Simulation summary

α-cristobalite SiO2(101) with 4.9 NH2 per nm², etch step (*O)SiF3 + HF(g) + H2O(g) → *OH + H2O(g) + SiF4(g) (HF breaking the last Si-O back bond, with H2O as the proton's relay; once the site has reacted with 2 HF), 1.63 nm² cell by RPBE//r2SCAN+rVV10 (remark: not checked against measurements; a better way to the gas may need less; the surface is metastable, as it has a lower form) => combined desorption energy of the two volatile products -0.13 eV